Formula & Space group & System & Theory & Result \\
\hline
NiO3SrZn & Pmmn, No. 59 & - & r²SCAN+U & calculated min. direct gap 2.78 eV \\
As16Fe7 & C2/m, No. 12 & - & r2SCAN & net magnetic moment μ 0.00 μB per atom \\
Bi2IrTe6V & P21/c, No. 14 & - & r²SCAN+rVV10 & V/N 28.9 Å³/atom \\
AlMgSb & P3m1, No. 156 & - & r²SCAN+rVV10 & formation energy per atom -0.27 eV/atom \\
CoNbTe2 & P21/c & - & r²SCAN+rVV10 & formation energy per atom -0.37 eV/atom \\
IrO12Sc2Ti3 & P2/c, No. 13 & - & r²SCAN+U & formation energy per atom -2.90 eV/atom \\
CuZrSbO5 & P-1 & - & r²SCAN+rVV10 & density 6.53 g/cc; E_compound − E_competing phases 85 meV/atom; cohesion energy 5.54 eV/atom; DOS(EF) 0.08 per eV per atom \\
Ag3Bi3NiSc & P3m1, No. 156 & - & r²SCAN+rVV10 & formation energy per atom -0.02 eV/atom \\
BIrY & P21/c, No. 14 & - & r2SCAN & density 9.32 g/cc; E_compound − E_competing phases 11 meV/atom; cohesion energy 6.63 eV/atom; DOS(EF) 0.34 per eV per atom \\
beta-AlGaO3 & - & - & r2SCAN & net magnetic moment μ 0.00 μB per atom \\
MnSi2 & Fddd & - & r²SCAN+rVV10 & max. atomic moment 1.52 μ_B; μ0M 0.00 T; magnitude of the spin polarisation P at the Fermi energy 0.00 %; FM stabilisation energy against the most favourable competing order -9.7 meV per magnetic atom \\
TiWO4 & P-1 & no spin & r2SCAN & calculated bandgap 0.24 eV \\
La2Ni5Sc3 & P21/m, No. 11 & no spin & r2SCAN & V/N 18.4 Å³/atom \\
Ba5O13Ta2W2 & Cmcm, No. 63 & - & HSE06 & calculated bandgap 0.61 eV \\
CMo2NNb6 & Fm-3m, No. 225 & - & r2SCAN & V/N 15.6 Å³/atom \\
CrNiSi2 & C2/m, No. 12 & - & r2SCAN & density 5.51 g/cc; E_compound − E_competing phases 95 meV/atom; cohesion energy 4.65 eV/atom; DOS(EF) 0.41 per eV per atom \\
Sb2Se11W4 & P1, No. 1 & - & r²SCAN+rVV10 & net magnetic moment μ 0.00 μB per atom \\
N4NiTh4(112) surface & P4/nmm, No. 129 & no spin & r2SCAN & work function Φ 2.42 eV \\
HgIn4Se9Zn2 & C2, No. 5 & - & r²SCAN+rVV10 & shear modulus μ 19 GPa; tensile modulus 49 GPa \\
La3O12V4 & P42/mmc, No. 131 & double counting: following, bands: r2scan, kelvin: 600 & r²SCAN+DMFT at 600 K, paramagnetic & paramagnetic DMFT band gap 0.0 eV; maximum single-axis long-lived local moment of the paramagnetic phase from DMFT 0.68 μ_B; largest equal-time local moment along one axis in DMFT 1.63 μ_B \\
SeTe3Zn4 & Pmn21, No. 31 & - & r2SCAN & incompressibility 53 GPa \\
Al6MnNi4 & Immm, No. 71 & - & PBEsol & incompressibility 151 GPa \\
NiO4Sr3 & Pmmn, No. 59 & - & r²SCAN+U & net magnetic moment μ 0.00 μB per atom \\
Fe3O8Re(20-1) surface & C2, No. 5 & - & r2SCAN & ionization potential (IP) 6.81 eV \\